r2SCAN with HSE06's shift gives glassy 37La2O3–63ZrO2 (mol%) (remark: a learned potential made the glass) a calculated Tauc gap energy ET of 5.190 eV and a refractive index (633 nm) of 2.108. r2SCAN+rVV10 predicts that amorphous Ge28S56Se16 (remark: a learned potential made the glass; this method failed its lab check; its conductivities tend to be low) has an AF thermal conductivity at 100 K of 0.137 W/m-K, an AF thermal conductivity at 150 K of 0.152 W/m-K, an AF thermal conductivity at 200 K of 0.160 W/m-K, an AF thermal conductivity at 250 K of 0.165 W/m-K, an AF thermal conductivity at 400 K of 0.171 W/m-K and an AF thermal conductivity at 500 K of 0.173 W/m-K. r2SCAN gives melt-quenched amorphous Fe81B10Co9 (remark: a learned potential made the glass) a cv (harmonic, 500 K) of 0.459 J g⁻¹ K⁻¹ and a cv (harmonic, 600 K) of 0.465 J g⁻¹ K⁻¹. r2SCAN with HSE06's shift gives glassy 79.6SnO2-10.5In2O3-9.9ZnO (mol%) (remark: a learned potential made the glass) a refractive index (633 nm) of 2.080. r2SCAN+rVV10 gives amorphous In60Zn40 oxide (remark: a learned potential made the glass; this method failed its lab check; its conductivities tend to be low) an Allen-Feldman thermal conductivity at 300 K of 0.774 W/m-K and a Dth at 300 K of 0.302 mm²/s. r2SCAN+rVV10 gives glassy 61SiO2-39ZrO2 (mol%) (remark: a learned potential made the glass; this method failed its lab check; its conductivities tend to be low) an Allen-Feldman thermal conductivity at 300 K of 0.748 W/m-K and a Dth at 300 K of 0.385 mm²/s. r2SCAN+rVV10 predicts that amorphous Sn57Zn43 oxide (remark: a learned potential made the glass; this method failed its lab check; its conductivities tend to be low) has an Allen-Feldman thermal conductivity at 300 K of 0.831 W/m-K and a Dth at 300 K of 0.320 mm²/s. r2SCAN with HSE06's shift predicts that glassy 59.5Ta2O5–16.2Nb2O5–19.8ZrO2–4.5La2O3 (mol%) (remark: a learned potential made the glass) has a calculated Tauc gap energy ET of 4.477 eV and a refractive index (633 nm) of 2.108. r2SCAN+rVV10 predicts that glassy Ge49S37Se14 (remark: a learned potential made the glass; this method failed its lab check; its conductivities tend to be low) has an AF thermal conductivity at 100 K of 0.197 W/m-K, an AF thermal conductivity at 150 K of 0.218 W/m-K, an AF thermal conductivity at 200 K of 0.227 W/m-K, an AF thermal conductivity at 250 K of 0.232 W/m-K, an AF thermal conductivity at 400 K of 0.238 W/m-K and an AF thermal conductivity at 500 K of 0.239 W/m-K. r2SCAN+rVV10 gives amorphous Si64N18C10H8 at 2.535 g/cm³ (remark: a learned potential made the glass) an average BEC of C of -2.90 e, an average BEC of H of -0.51 e, an average BEC of N of -3.19 e and an average BEC of Si of 1.43 e. r2SCAN+D3 gives amorphous Ge18Si7Se75 (remark: a learned potential made the glass) a formation energy of -0.182 eV per atom. r2SCAN+rVV10 gives amorphous Ge40S21Te21Se18 (remark: a learned potential made the glass) a cv (harmonic, 500 K) of 0.317 J g⁻¹ K⁻¹ and a cv (harmonic, 600 K) of 0.319 J g⁻¹ K⁻¹. HSE06 predicts that Br on O's site in amorphous Ta2O5 (mean over sites) (remark: this method missed its lab check; a learned potential made the glass; only 1 of 6 sites gave a value) has an ε_vert(0→-1) − E_VBM of 4.89 eV and a vertical charge transition level below the CBM, charge 0 to -1 of 0.16 eV. HSE06 gives Cu on Si's site in amorphous Si4O5N2 (remark: this method missed its lab check in oxides; a learned potential made the glass; HSE06 spreads holes too much in silica) a trap level σ over sites (vertical transition -1 → -2, energies from Ev) of 0.71 eV and a trap level σ over sites (vertical transition -2 → -1, energies from Ev) of 0.51 eV. r2SCAN+rVV10 gives amorphous Al59Sr29Hf12 oxide (remark: a learned potential made the glass; this method failed its lab check; its conductivities tend to be low) an AF thermal conductivity at 100 K of 0.391 W/m-K, an AF thermal conductivity at 150 K of 0.549 W/m-K, an AF thermal conductivity at 200 K of 0.663 W/m-K, an AF thermal conductivity at 250 K of 0.745 W/m-K, an AF thermal conductivity at 400 K of 0.883 W/m-K and an AF thermal conductivity at 500 K of 0.927 W/m-K. r2SCAN+rVV10 predicts that glassy 29Ta2O5–71TeO2 (mol%) (remark: a learned potential made the glass) has a cv (harmonic, 500 K) of 0.382 J g⁻¹ K⁻¹ and a cv (harmonic, 600 K) of 0.395 J g⁻¹ K⁻¹. r2SCAN+rVV10 predicts that glassy 28.5Ga2O3–55.6SnO2–11.9ZnO–4Al2O3 (mol%) (remark: a learned potential made the glass; this method failed its lab check; its conductivities tend to be low) has an Allen-Feldman thermal conductivity at 300 K of 0.819 W/m-K and a Dth at 300 K of 0.327 mm²/s. r2SCAN gives amorphous B50Y29Mg12Ti9 oxide (remark: a learned potential made the glass) an ε(0) of 10.565. r2SCAN predicts that amorphous Co63Cr20Zr17 (remark: a learned potential made the glass) has a cv (harmonic, 100 K) of 0.236 J g⁻¹ K⁻¹, a cv (harmonic, 150 K) of 0.307 J g⁻¹ K⁻¹, a cv (harmonic, 200 K) of 0.341 J g⁻¹ K⁻¹, a cv (harmonic, 250 K) of 0.359 J g⁻¹ K⁻¹, a cv (harmonic, 300 K) of 0.369 J g⁻¹ K⁻¹ and a cv (harmonic, 400 K) of 0.380 J g⁻¹ K⁻¹. r2SCAN predicts that melt-quenched amorphous Fe70Co20B10 (remark: a learned potential made the glass; some cells are partly ordered) has a cv (harmonic, 500 K) of 0.460 J g⁻¹ K⁻¹ and a cv (harmonic, 600 K) of 0.466 J g⁻¹ K⁻¹. r2SCAN with HSE06's shift predicts that glassy P15Se55Te30 (remark: a learned potential made the glass) has a refractive index (1550 nm) of 3.379. r2SCAN gives amorphous Co42Fe23B21Si14 (remark: a learned potential made the glass) a density d of 7.29 g cm⁻³. r2SCAN with HSE06's shift gives glassy Si14Ge5Se81 (remark: a learned potential made the glass; this method failed a lab check: Tauc gap, between like materials) a calculated Tauc gap energy ET of 1.746 eV. r2SCAN+rVV10 gives glassy 75SiO2–25BaO (mol%) (remark: a learned potential made the glass) a volumetric mass density of 3.282 g cm⁻³, a Young modulus of 60.118 GPa, a mean coordination of the cations of 4.889, a mean bond length ⟨d⟩ of 2.098 Å and a formation energy of -3.087 eV per atom.